{"compound": "InGaZnO4 (amorphous, low density, 5.24 g/cm³)", "system": "O atom (neighbours Ga at 1.86 Å (which has 4 O), In at 2.20 Å (5 O), In at 2.32 Å (5 O), In at 2.43 Å (5 O); 2.75 Å from the defect) at an O vacancy holding one H (charge +1; as H on metal; the missing O was bonded to 1 In, 1 Ga and 1 Zn; nearest metals Zn at 1.8 Å, In at 2.0 Å, Ga at 2.8 Å, Zn at 3.0 Å and Zn at 3.3 Å)", "method": "r²SCAN", "remark": "not checked against measurements; a learned potential made the glass; the structure isn't a minimum in HSE06; without the cell's charged background, about 0.2 eV higher per unit of positive charge; with the core hole its sign may differ", "initial-state O 1s binding-energy shift (relative to its element's mean in the defect-free film) [eV]": 0.33, "initial-state O 1s binding-energy shift (relative to the same atom without the defect) [eV]": 0.32}